Calculated properties

compound & space group & theory & result \\
\hline
CPN$_3$ & P3 & r2SCAN+rVV10 & mean atomic volume 17.0 A^3/atom \\
titanium nickel germanide (Ti$_2$NiGe$_2$) & Pm & r²SCAN & enthalpy of formation -0.63 eV/atom \\